Simulation summary

| Crystal | Space group | System | Functional | Remark | Result |
|---|---|---|---|---|---|
| AgMgSr2 | No. 225 | Ba on the Sr site, 1/16 substitution | rMS-RPBEl | - | D(E) averaged from about 0.4 eV below to about 0.4 eV above EF 0.832 states/eV per atom |
| Ga2Cu8ScGd | No. 115 | - | PET-OMat-S (machine-learned potential) | - | atomic volume 15 Å³/atom |
| SnCdAg2S2Se2 | No. 42 | O on the S site, 1/8 substitution | HSE | - | calculated largest gap near EF 0.771 eV; calculated energy of the lowest unoccupied state relative to the highest occupied state 0.771 eV |
| ZnMgSSe(10-10) | No. 186 | 3.5 Å thin film | N12-SX | - | calculated minimum direct band gap 3.897 eV |
| AsSeCl | No. 12 | - | PBEsol+D3 | - | electron effective mass 0.29 m_0 |
| Al2Ga2InP5 | No. 119 | neutral Cu interstitial defect, 30-atom supercell, elemental reference states | r²SCAN | - | formation energy 2.2 eV |
| Bi2GaZr5Hf | No. 38 | - | r²SCAN | - | K0 109 GPa |
| La4PoTe3 | No. 221 | neutral missing La atom (next to 6 Te), 32-atom supercell | LDA+SOC | - | D(E) averaged from about 0.4 eV below to about 0.4 eV above EF 0.747 states/eV per atom |
| Mg2TeO5 | No. 15 | neutral Mg on the Te site, 48-atom supercell | HSE | - | mean outward NN displacement Δr around the defect 0.141 Å; largest atomic shift in the host crystal 0.199 Å |
| AlCu2Pt | No. 119 | - | r2SCAN+SOC | - | D(E) averaged from about 0.4 eV below to about 0.4 eV above EF 0.330 states/eV per atom |
| PbN3Br(010) | No. 62 | 8.4 Å thin film | r²SCAN | - | specific surface energy 0.2 J/m2 |
| Cu2SrBaSi2 | No. 164 | - | r2SCAN+SOC | - | D(E) averaged from about 0.2 eV below to about 0.2 eV above EF 0.655 states/eV per atom |
| Cs5CuSb2 | R-3m | (11-20) surface, 15.9 Å film | HSE03 | - | calculated bandgap 0.5 eV |
| AlGaSb2 | No. 25 | neutral Al on the Sb site (site 1 of 6), 24-atom supercell, elemental reference states | r²SCAN | doubtful | formation energy 2.2 eV |
| CuAg3Sb4S8 | Pm | - | HSE | - | formation enthalpy -0.2 eV/atom |
| Pd25Ge9 | No. 147 | Sb on the Ge site (8-fold site), 1/9 substitution | r²SCAN | - | D(E) averaged from about 0.4 eV below to about 0.4 eV above EF 0.397 states/eV per atom |
| LiRhS2 | P-3m1 | - | LDA | - | mh* (harmonic average over directions) 1.163 m_0 |
| MgRuO4 | P2/c | (001) surface, 7.6 Å film | PBEsol+DMFT | - | maximum long-time d-shell magnetic moment in the paramagnetic phase 1.173 μ_B; instantaneous d-shell moment (maximum over sites) 1.957 μ_B |
| Al3GaInSb5 | No. 8 | - | BEEF-vdW | - | calculated bandgap 0.7 eV |
| Rh4SiP | No. 166 | S on the P site, 1/4 substitution | BEEF-vdW | - | D(E) averaged from about 0.4 eV below to about 0.4 eV above EF 0.530 states/eV per atom |
| CoRuSc2 | No. 123 | Ni on the Co site, 1/8 substitution | r²SCAN | - | lattice parameter a 3.161 Å; unit-cell edge length c 6.266 Å; mean dopant-site bond length (CN = 8) 2.740 Å; change in average atomic volume 0.271 % |
| Pd3Se4 | No. 141 | Cl on the Se site, 1/16 substitution | r2SCAN+SOC | doubtful: it includes the strain energy of another functional's geometry | substitution energy E_sub -0.1 eV |
| Ir2InO6 | P-31m | (11-20) surface, 5.1 Å film | HSE | - | electron affinity 5.5 eV |
| NiRh4La2As3 | No. 21 | Au on the Rh site (site 2 of 3), 1/12 substitution | r²SCAN | - | D(E) averaged from about 0.4 eV below to about 0.4 eV above EF 0.667 states/eV per atom; degree of spin polarisation around EF -15.07 %; net μ_spin per cell 3.109 μ_B; max. atomic spin moment ms 0.739 μ_B |